First-principles data

| Compound | System | Method | Remark | Result |
|---|---|---|---|---|
| 2H polytype of MoS2 (P63/mmc) with tellurium replacing 6.25% of the sulfur (2.3×10²¹ dopant atoms per cm³) | non-SOC calculation, bulk layered phase, ordered array of charge-neutral dopants, undoped lattice constants from r2SCAN+rVV10 | LAK on r²SCAN+rVV10 geometries | not checked against measurements | shift of the lowest split CBM level upon doping -0.066 eV; spectral weight of the lowest sublevel of the split CBM 79 %; dopant-induced shift of the second-lowest CBM sublevel 0.038 eV; spectral weight carried by the second-lowest level arising from the conduction-band-edge splitting 15 % |
| InAs (space group F-43m) doped with Pb to 1.1×10²¹ cm⁻³ (6.25% substitution of In) | without spin-orbit coupling, r2SCAN+rVV10 cell size and shape kept as before doping, periodically spaced neutral dopants | HSE06 on r²SCAN geometries | not checked against measurements; its carriers are neither clearly free nor bound | ΔE on doping (lowest sublevel of the split CB edge, majority spin) -0.319 eV; spectral weight of the lowest-energy component of the split conduction band edge Ec for majority-spin electrons 86 %; majority-spin energy shift due to doping of the second-lowest-lying level of the split conduction band bottom 1.063 eV; spectral weight of level 2 (second-lowest in energy) of the split conduction band edge, majority spin 12 % |
| GaAlAs2 (P-4m2) with S on 1.56% of the As sites (3.4×10²⁰ cm⁻³) | ordered alloy, periodic array of neutral dopants, at the undoped r2SCAN lattice, no spin-orbit coupling | r2SCAN meta-GGA | not checked against measurements | shift of the lowest split CBM level upon doping -0.134 eV; spectral weight of the lowest sublevel of the split CBM 32 %; dopant-induced shift of the second-lowest CBM sublevel -0.027 eV; spectral weight carried by the second-lowest level arising from the conduction-band-edge splitting 49 %; shift of the third-lowest component of the split CBM relative to the undoped CBM 0.042 eV; spectral weight of the third-lowest component of the split conduction band edge 15 % |
| β-Ga2O3:Ta (C2/m, [Ta] = 9.5×10²⁰ cm⁻³, on 2.5% of Ga sites) | periodic supercell, dopant charge state q = 0, site next to 6 O, undoped r2SCAN cell parameters, site point group m, SOC not included | TASK on r²SCAN geometries | not checked against measurements | ΔE on doping (lowest sublevel of the split CB edge, majority spin) -0.468 eV; spectral weight of the lowest-energy component of the split conduction band edge Ec for majority-spin electrons 7 %; majority-spin energy shift due to doping of the second-lowest-lying level of the split conduction band bottom 0.013 eV; spectral weight of level 2 (second-lowest in energy) of the split conduction band edge, majority spin 92 % |
| Ru-doped 2H-MoTe2 (P63/mmc) with 4.17% of Mo sites substituted (5.4×10²⁰ cm⁻³) | bulk van der Waals crystal, ordered neutral dopants, lattice fixed at undoped-host r2SCAN+rVV10 values, mm2 (C2v) site, without spin-orbit coupling | LAK on r²SCAN+rVV10 geometries | not checked against measurements; another form is close in energy, and other methods may prefer it | shift of the lowest split CBM level upon doping 0.004 eV; spectral weight of the lowest sublevel of the split CBM 72 %; dopant-induced shift of the second-lowest CBM sublevel 0.198 eV; spectral weight carried by the second-lowest level arising from the conduction-band-edge splitting 12 % |
| Zr-doped 2H-MoS2 (P63/mmc) with 2% of Mo sites substituted (3.7×10²⁰ cm⁻³) | non-SOC calculation, bulk layered phase, ordered array of charge-neutral dopants, undoped lattice constants from r2SCAN+rVV10 | TASK on r²SCAN+rVV10 geometries | not checked against measurements; its carriers just fill a band of the ordered array, and might be free in a random alloy | shift of the lowest split CBM level upon doping 0.011 eV; spectral weight of the lowest sublevel of the split CBM 81 %; dopant-induced shift of the second-lowest CBM sublevel 0.063 eV; spectral weight carried by the second-lowest level arising from the conduction-band-edge splitting 14 % |
| 2H polytype of WS2 (P63/mmc) with chlorine replacing 6.25% of the sulfur (2.3×10²¹ dopant atoms per cm³) | no SOC, bulk layered, periodic neutral dopants at the undoped r2SCAN+rVV10 lattice constants, 3m site | r²SCAN on r²SCAN+rVV10 geometries | not checked against measurements; another form is close in energy, and other methods may prefer it | shift of the lowest split CBM level upon doping -0.426 eV; spectral weight of the lowest sublevel of the split CBM 22 %; dopant-induced shift of the second-lowest CBM sublevel -0.199 eV; spectral weight carried by the second-lowest level arising from the conduction-band-edge splitting 30 %; shift of the third-lowest component of the split CBM relative to the undoped CBM -0.081 eV; spectral weight of the third-lowest component of the split conduction band edge 30 % |
| 4H-SiC (P63mc) with Mg on 1.56% of the C sites (7.6×10²⁰ cm⁻³) | periodic array of neutral dopants, site beside 4 Si (hexagonal), at the undoped r2SCAN lattice, site symmetry m, no spin-orbit coupling | HSE06 on r²SCAN geometries | not checked against measurements; another form is close in energy, and other methods may prefer it | spin-down (minority) shift on doping of the lowest branch of the split conduction band edge -1.692 eV; spectral weight, lowest split CBM level (minority spin) 8 %; shift due to doping of the second-lowest minority-spin level arising from the splitting of the conduction band minimum (CBM) 0.034 eV; spectral weight of the second-lowest minority-spin level derived from the conduction-band edge 62 %; doping-induced shift of the third-lowest level into which the conduction band edge splits, minority spin 0.241 eV; third-lowest split CB-edge level spectral weight, minority spin 12 % |
| 2H-WSe2 (P63/mmc) with Mn on 4.17% of the W sites (6.7×10²⁰ cm⁻³) | bulk layered crystal, periodic array of neutral dopants, at the undoped r2SCAN+rVV10 lattice, site symmetry mm2, no spin-orbit coupling | LAK on r²SCAN+rVV10 geometries | not checked against measurements; another form is close in energy, and other methods may prefer it | ΔE on doping (lowest sublevel of the split CB edge, majority spin) 0.014 eV; spectral weight of the lowest-energy component of the split conduction band edge Ec for majority-spin electrons 44 %; majority-spin energy shift due to doping of the second-lowest-lying level of the split conduction band bottom 0.079 eV; spectral weight of level 2 (second-lowest in energy) of the split conduction band edge, majority spin 13 %; doping-induced shift of the third-lowest level into which the conduction band edge splits, majority spin 0.139 eV; spectral weight of level 3 (third-lowest in energy) of the split conduction band edge, majority spin 11 % |